DFT results

| formula | space group | case | experimental value | theory | formation energy per atom [eV per atom] |
|---|---|---|---|---|---|
| As2TeSeS | P21/c | - | - | r2SCAN+rVV10 | -0.1 |
| LaTe3 (lanthanum tritelluride) | Cmcm | no spin | - | r2SCAN+rVV10 | -1.3 |
| ScIn3Se6 | R3m | - | - | r2SCAN+rVV10 | -1.0 |
| AuSbTe3 | P-1 | - | - | r2SCAN+rVV10 | -0.1 |
| rubidium aluminum silicide Rb4Al4Si19 | R3c | - | - | LAK | -0.1 |
| zirconium niobium silicide ZrNbSi2 | P-6m2 | - | - | r²SCAN | -0.6 |
| gold ruthenium oxide Au2RuO3 | P6/mmm | - | - | r²SCAN | -0.4 |
| Cu15O20As2 | P-1 | - | - | r²SCAN | -0.8 |
| Ga4Ge3 | C2/c | - | - | r²SCAN | 0.0 |
| MoO3 (molybdenum trioxide) | P21/c | - | MoO3 (molybdite, Pnma): formation enthalpy -745.2 kJ/mol (298 K) | r2SCAN+rVV10 | -2.1 |
| BaTa3Zn5 | P-3m1 | - | - | r²SCAN | -0.1 |
| chromium titanium oxide Cr2TiO6 | P42/mnm | - | - | r2SCAN+U | -2.4 |
| titanium platinum antimonide TiPt3Sb5 | P1 | - | - | r2SCAN+rVV10 | -0.6 |
| titanium chromium manganese carbide TiCrMnC | P4/nmm | - | - | r²SCAN | -0.5 |
| calcium gold antimonide Ca4AuSb3 | I-42d | - | - | r²SCAN | -1.1 |
| intermetallic Nb3Mn | Pm-3n | - | - | PBEsol | 0.0 |